Computed values

With RPBE on rescaled r2SCAN geometries, we obtain for B(i) diffusion in IrO2 (P42/mnm) (remark: not checked against measurements) a migration barrier for diffusion in three dimensions (without zero-point energy) of 2.60 eV and a migration barrier for diffusion in three dimensions (with zero-point energy from r2SCAN) of 2.57 eV.
Calculations on a niobium atom occupying a zirconium lattice site complexed with an oxygen monovacancy in m-ZrO2 (charge -1, spin 1, on the O site with 4 Zr at a mean 2.21 Å, about C1 symmetry, nucleus: Nb with 6 O at 2.12 to 2.27 Å, part of the defect and with the most spin) with PBEsol on HSE06 geometries (remark: not checked against measurements) yield a quadrupole coupling eQVzz/h of ⁹³Nb of -23.8 MHz.
With harmonic transition-state theory on RPBE//rev-vdW-DF2, we obtain for the reaction Co(tmeda)(CH3)Cl* + H* → Co(tmeda)Cl* + CH4* on Al/Co-terminated CoAl(110) (tmeda: tetramethylethylenediamine) (remark: the path's real top is probably higher; only an estimate, as no saddle converged; further bonds break past the saddle) a log10 of the forward rate constant in s⁻¹ (200 °C, per site at unit coverages) of 2.6, a log10 of the forward rate constant in s⁻¹ (300 °C, per site at unit coverages) of 4.6, a log10 of the forward rate constant in s⁻¹ (400 °C, per site at unit coverages) of 6.1 and a log10 of the backward rate constant in s⁻¹ (300 °C, per site at unit coverages) of -7.5.
Calculations on a C atom (in C12H33N4Zr; bonded to 3 H and C; C-C 1.52 Å; one of 3 alike) of reacted Zr(NEtMe)4 (turned into C12H33N4Zr (with H from the slab, on O)) on amorphous Al2O3 with 7.2 OH per nm² (coverage 0.45 per nm²) with HSE06 ΔSCF on r2SCAN+rVV10 geometries (remark: its lab check passed, but had no case like this; one small patch, and a learned potential made the glass; the surface is metastable, as it has a lower form; other products may be lower) yield a core-level C 1s binding energy (from the vacuum level of the adsorbate-free surface, calibrated to one measured line) of 290.27 eV.
With r2SCAN+rVV10, we obtain for a regular Hf-O bond in the interfacial region of orthorhombic HfO2(100) on amorphous SiO2 (0.6 Å into the orthorhombic HfO2 from interface 1, total charge 0, reaction: Hf-O + H2O → Hf-OH + H-O) (remark: one path at one site in one model; not checked against measurements) a reaction energy (final less initial state) of 0.31 eV.
Calculations on vacancy-mediated migration of rhenium in RuTi (Pm-3m) (on Ti's site, paired with a vacancy of Ti) with PBEsol on r2SCAN geometries (remark: not checked against measurements; activation energies built on it missed their lab check) yield a migration barrier (in all three dimensions) of 3.75 eV and a top of the highest hop in which the guest moves (above the lowest guest-vacancy pair) of 3.75 eV.
Calculations on the band of the symmetric Mo-N stretch of NH bonded to three Mo (one mode per cell) at the reacting site after the step NH2* → NH* + H* (earlier: NH2 is adsorbed alone) on Mo(110) with no preadsorbed species (1.1 nm² cell) with rev-vdW-DF2 (remark: not checked against measurements; the product may have lower forms) yield an infrared intensity (per cell, field normal to the surface) of 0.7 km/mol.
With r2SCAN+rVV10, we obtain for the band of the Si-O stretch of OH bonded to Si (mixed with the bend of OH bonded to Si; the lower in wavenumber of 2 such; one mode per cell) at the reacting site after the step Hf-O-H* + SiH3(NiPr2) → Hf-O-SiH3* + HNiPr2 (earlier: HfCl4 binds at O-H and loses Cl as HCl, then H2O replaces the grafted group's Cl with OH, releasing HCl (three times)) on SiO2(101) (α-cristobalite, 4.9 single silanols/nm²) (1.6 nm² cell) (remark: such values missed their lab check in r2SCAN+rVV10; the product may have lower forms) a harmonic wavenumber of 924 cm-1.
With B3LYP-D4/C-PCM with 12 explicit outer waters, we obtain for Hf(C6H4NO2)(OH)5²⁻ (aq) (pentagonal bipyramidal, singlet, ligand bound by 1 carboxyl O and 1 ring N; ligand, in any protonation state: picolinate) a mean bond length from Hf to the ligand's carboxyl O of 2.259 Å, a mean bond length from Hf to the ligand's ring N of 2.508 Å, a mean bond length from Hf to hydroxide of 2.130 Å, a number of hydrogen bonds donated to the outer waters of 1 and a number of hydrogen bonds accepted from the outer waters of 10.
With r2SCAN+rVV10//rev-vdW-DF2, we obtain for the reaction Ni(iPr-dad)2* → Ni(CH3CH(CH2)NCHCHNCH(CH3)CH3)(iPr-dad)* + H* on Al-terminated NiAl(100) (iPr-dad: 1,4-diisopropyl-1,4-diazabutadiene) (remark: this method puts whole depositions too far uphill) a reaction energy (each species adsorbed separately) of -3.77 eV.
With harmonic transition-state theory on r2SCAN+rVV10//rev-vdW-DF2, we obtain for the reaction Hf(N(CH3)2)CpN* → Hf(N(CH3)2)(Cp)* + N* on Hf/N-terminated HfN(100) (remark: the same calculation in rev-vdW-DF2 missed its lab check on barriers) a log10 of the forward rate constant in s⁻¹ (200 °C) of -15.0, a log10 of the forward rate constant in s⁻¹ (300 °C) of -10.1, a log10 of the forward rate constant in s⁻¹ (400 °C) of -6.7 and a log10 of the backward rate constant in s⁻¹ (300 °C, per site at unit coverages) of 9.0.
With r2SCAN, we obtain for interstitial Ni at the P core of the 60° perfect dislocation in GaP (F-43m) (Burgers vector 1/2⟨110⟩, line along ⟨110⟩, glide plane (111), core structure: glide set, with a 5/7 ring and a single period, one defect per 15.4 Å of line) (remark: not checked against measurements) a transition level above the bulk valence band (+2/0, at the core) of 0.54 eV and a transition level above the bulk valence band (+1/0, in the bulk) of 0.22 eV.
With r2SCAN with a full core hole, we obtain for the mean spectrum of 8 random O atoms in InGaZnO4 (amorphous, low density, 4.75 g/cm³) (defect-free, quenched sample 7, 1 eV broadening, energy scale calibrated to ZnO's measured peak) (remark: such values missed their lab check; a learned potential made the glass) an onset of the O K-edge absorption (where the cross-section reaches 0.25 Mb) of 531.80 eV, a centroid of the O K-edge absorption (over 528 to 548 eV) of 538.66 eV and a peak energy of the O K-edge absorption (the only peak) of 534.9 eV.
With HSE06, we obtain for a carbon atom occupying an oxygen lattice site complexed with a sulfur atom occupying an oxygen lattice site in β-Ga2O3 (C2/m) (charge +1, spin 1/2, on the O site with 3 Ga at a mean 1.91 Å and the O site with 3 Ga at a mean 1.91 Å, about C1 symmetry, nucleus: Ga with 5 O at 1.92 to 2.02 Å, 2.64 Å from the atom with the most spin) (remark: this charge is never the stable one) a quadrupole coupling eQVzz/h of ⁶⁹Ga of 32.8 MHz, a field-gradient asymmetry η of 0.28, a net spin on the atom (in its Voronoi cell) of 0.028 electrons, a net s spin on the atom (in its PAW sphere) of 0.002 electrons, a net p spin on the atom (in its PAW sphere) of 0.007 electrons and a net d spin on the atom (in its PAW sphere) of 0.005 electrons.
Calculations on As-site-doped AlAs (F-43m) with 3.4×10²⁰ C atoms per cm³ (1.56% of that sublattice) (periodic array of neutral dopants, at the undoped r2SCAN lattice, no spin-orbit coupling) with r2SCAN (remark: not checked against measurements) yield a Fermi level below the valence band edge (undoped host with as many holes in rigid bands) of 0.090 eV and a density of states at the Fermi level (undoped host with as many holes in rigid bands) of 5.6e+21 per eV per cm³.
Calculations on an H atom (neighbours Ga at 1.68 Å (which has 3 O), In at 1.92 Å (5 O); nearest O at 2.46 and 2.74 Å; H at 2.17 Å) at an O vacancy holding two H (charge 0; as two H on metals; the missing O was bonded to 2 In and 2 Ga; nearest metals Ga at 1.6 Å, Ga at 1.9 Å, In at 2.9 Å, In at 3.4 Å and In at 3.5 Å) in a-InGaZnO (In:Ga:Zn = 3:2:1) with HSE06 on r2SCAN geometries (remark: such values missed their lab check, which had only other elements; a learned potential made the glass; includes a lasting rearrangement of the glass) yield a quadrupole coupling C_Q of ²H of 0.065 MHz and a field-gradient asymmetry η of 0.30.